Compound; Space group; Case; Method; Remark; Density of states within about 0.2 eV of the Fermi energy [states/eV per atom]
NbW3CN3; P3m1; on the lattice of VW3CN3; DFT (PBEsol); -; 0.357
PtNi3Ge2Si2; Pm; -; DFT (PBEsol); -; 0.307
CaZrCo4Si4 (calcium zirconium cobalt silicide); C2/m; -; PW91; doubtful: the average over energy may be far from the value at the Fermi level itself, and can even change the other way; 0.537
Ti2MoN3 (titanium molybdenum nitride); I4/mmm; -; DFT (PBEsol); -; 0.527